Computed values

Compound  System  Method  Remark  Result
clean (-111)-oriented monoclinic HfO2 surface  surface Hf atom (bonded to 6 O, and to F of the adsorbate; 1.1 Å below the adsorbate-free surface's top heavy atom; one of 2 alike) beside intact adsorbed MoF6, adsorbed at a surface density of 0.76 × 10¹⁴ per cm²  r²SCAN ΔSCF on r²SCAN+rVV10 geometries  its lab check passed, but had no case like this; at best metastable, as a reacted form is lower; less sure for a transition metal in a compound  binding energy offset of the hafnium 4f7/2 photoemission peak from the substrate's own peak 0.26 eV; initial-state contribution to the substrate-referenced hafnium 4f7/2 binding-energy shift 0.13 eV; core-hole screening contribution to the Hf 4f7/2 BE shift relative to the substrate signal 0.13 eV
α-cristobalite SiO2(101) with 4.9 single silanols per nm²  Hf atom (in Br2HHfS; bonded to S and 2 Br, and to 2 O of the surface) of the adsorbed product of the step O-HfBr3* + H2S → O-HfBr2(SH)* + HBr (earlier: HfBr4 binds at O-H and loses Br as HBr), coverage 0.61 per nm²  PBEsol ΔSCF on r²SCAN+rVV10 geometries  not checked against measurements; the product may have lower forms; less sure for a transition metal in a compound  XPS chemical shift of Hf 4f7/2 vs. Hf bonded to 4 Br in HfBr4(g) -1.01 eV